DFT results

With DFT (PBEsol), we obtain for MgIr6Ga6 (space group P6/mmm) (at 4 GPa) a calculated bandgap energy of 0.00 eV.
With WC, we obtain for Au2PbSnO4 (space group P-3m1, No. 164) an enthalpy of formation of -0.66 eV per atom.
Calculations on In2AlAs3 (space group I-4m2, No. 119) (under biaxial strain of -1.2% in the (110) plane) with DFT (PBE) (remark: without LO-TO splitting) yield a highest Γ-point phonon frequency of 335 cm^-1.
Calculations on In7NP6 (space group Imm2, No. 44) ([010], [001] shear strain component = +1.2%) with DFT (PBEsol) yield a mean nearest-neighbour (NN) spacing of 2.435 Å, a shortest In–neighbor distance in the first coordination shell of 2.187 Å and a longest In–neighbour distance in the first coordination sphere of 2.572 Å.
With DFT (PBE), we obtain for Co3Fe (space group P-3m1, No. 164) (constrained to the Co3Al lattice) a net magnetic moment μ of 1.86 μB/atom.
Calculations on Ga4As (space group P-43m) with rev-vdW-DF2 yield a volume of 22.1 Å³/atom.
Calculations on TiSnTe4 (space group P3m1, No. 156) with rev-vdW-DF2 yield a density of electronic states g(E) within roughly 0.2 eV on either side of the Fermi level of 0.599 states/eV per atom.
With PBE+D3(BJ), we obtain for InGa3Se4 (space group P3m1) an effective mass of electrons of 0.09 m_0.
With SCAN, we obtain for PdNiSi2 (space group Pmc21, No. 26) a density of electronic states g(E) within roughly 0.2 eV on either side of the Fermi level of 0.244 states/eV per atom.
Calculations on ordered AlP0.5As0.5 (space group R3m, No. 160) (uniaxial [1-100] strain of -1.5%, laterally clamped) with DFT (PBEsol) yield a calculated minimum direct band gap of 2.055 eV.
With DFT (PBEsol), we obtain for KLiMn3O6 (space group C2, No. 5) (under an applied pressure of 4 GPa) (remark: doubtful) a hole effective mass (harmonic mean over directions) of 7.274 m_0.
Calculations on SiC (space group P63/mmc, No. 194) (uniaxial [11-20] strain of +2%, laterally clamped) with non-SCC DFTB (tight binding) yield a lowest optical phonon frequency at Γ (imaginary shown as negative) of 442.5 cm^-1.
Calculations on TiGa2AlP4 (space group Pm) (on the lattice of InGa2AlP4) with DFT (r2SCAN) yield a density of electronic states g(E) within roughly 0.2 eV on either side of the Fermi level of 0.371 states/eV per atom, a spin polarization ratio near the Fermi energy of 92.67 % and a largest atomic spin magnetic moment of 0.789 Bohr magnetons.
Calculations on Li4AgBr5 (space group I4/mmm, No. 139) with DFT (PBE) yield a volume of 22.2 Å³/atom.
With DFT (PBEsol), we obtain for Ge2Si3 (space group C2/m) (+2.4% biaxial strain in the (001) plane) an a-axis lattice constant of 20.82 Å, a b of 4.008 Å, a cell parameter along the c axis of 5.437 Å, a crystallographic density D_x of 3.495 g/cm3, a mean nearest-neighbour (NN) spacing of 2.399 Å and a shortest Si–neighbor distance in the first coordination shell of 2.369 Å.
Calculations on BN (space group Fmm2) with rev-vdW-DF2 yield an E − E(P63/mmc) of -0.01 meV atom⁻¹.